Computed values

When TlBiF₆ (space group P-6, No. 174) is calculated with r2SCAN, the crystal density is 7.78 g/cm3 and the cohesive energy E_c is 3.49 eV/atom.
When Nb5Si3 (space group I4/mcm) is calculated with r2SCAN, the crystal density is 7.13 g/cm3, the signed distance to the hull of all other phases (positive above) is 44 meV atom⁻¹, the cohesive energy E_c is 6.46 eV/atom and the DOS at the Fermi level is 0.47 per eV per atom. Experiment gives it a density of 7.2 g/cm³ (α).
When ZrNbP (space group P63mc) is calculated with r2SCAN, the crystal density is 6.23 g/cm3, the cohesive energy E_c is 5.88 eV/atom and the DOS at the Fermi level is 0.295 per eV per atom.
We ran r2SCAN+rVV10 on CsTc₃Te₆ (space group P-1, No. 2) and found that its crystal density is 6.07 g/cm3, its signed distance to the hull of all other phases (positive above) is 47 meV atom⁻¹ and its cohesive energy E_c is 3.98 eV/atom.
We ran r2SCAN on RbCu₂F₇ (space group P2/c, No. 13) and found that its crystal density is 4.35 g/cm3, its signed distance to the hull of all other phases (positive above) is 3 meV atom⁻¹ and its cohesive energy E_c is 3.45 eV/atom.
We ran PBE on Rb₂TiSe₃ (space group Cmcm, No. 63) and found that its crystal density is 3.78 g/cm3 and its cohesive energy E_c is 3.70 eV/atom.
When CaZnOS (space group P3m1) is calculated with r2SCAN, the crystal density is 3.69 g/cm3. As measured, CaZnOS (hexagonal, P63mc) has a density of 3.66 g/cm³ (calculated from lattice parameters).
We ran r2SCAN on LiTlPdF₆ (space group R-3, No. 148) and found that its crystal density is 5.69 g/cm3, its signed distance to the hull of all other phases (positive above) is 65 meV atom⁻¹ and its cohesive energy E_c is 3.47 eV/atom.
We ran r2SCAN+rVV10 on CuHgPS4 (space group Pna21) and found that its crystal density is 4.95 g/cm3, its signed distance to the hull of all other phases (positive above) is -9 meV atom⁻¹ and its cohesive energy E_c is 3.28 eV/atom.
When LiBr (space group R-3, No. 148) is calculated with PBE, the crystal density is 2.04 g/cm3, the signed distance to the hull of all other phases (positive above) is 38 meV atom⁻¹ and the cohesive energy E_c is 3.03 eV/atom. Experimentally, LiBr (Fm-3m) has a cohesive energy of 622.48 kJ/mol (298 K). Experimentally, LiBr (rock salt, Fm-3m) has a density of 3.47 g/cm³ (295 K, X-ray density).
We ran r2SCAN on ThMg₁₆Al₁₂ (space group I-43m, No. 217) and found that its crystal density is 2.71 g/cm3, its signed distance to the hull of all other phases (positive above) is 15 meV atom⁻¹, its cohesive energy E_c is 2.70 eV/atom and its DOS at the Fermi level is 0.44 per eV per atom.
We ran r2SCAN+U on U3O8 (space group Cmcm) and found that its crystal density is 8.23 g/cm3 and its signed distance to the hull of all other phases (positive above) is -12 meV atom⁻¹. Experiment gives it a density of 8.38 g/cm³ (β, orthorhombic).
When Li₂Mg₃SnTe₂ (space group P3m1, No. 156) is calculated with r2SCAN, the crystal density is 3.51 g/cm3, the signed distance to the hull of all other phases (positive above) is 31 meV atom⁻¹ and the cohesive energy E_c is 2.79 eV/atom.
We ran r2SCAN on wurtzite GaAs (space group P6₃mc, No. 186) and found that its crystal density is 5.28 g/cm3 and its signed distance to the hull of all other phases (positive above) is 12 meV atom⁻¹. When GaAs (F-43m) is measured, the density is 5.31 g/cm³ (crystalline).
We ran r2SCAN on C15 CaRh₂ and found that its crystal density is 7.74 g/cm3, its cohesive energy E_c is 4.76 eV/atom and its DOS at the Fermi level is 1.13 per eV per atom.
We ran r2SCAN+rVV10 on Na₂CdSnSe₄ (space group I-42m, No. 121) and found that its crystal density is 4.09 g/cm3 and its cohesive energy E_c is 3.06 eV/atom.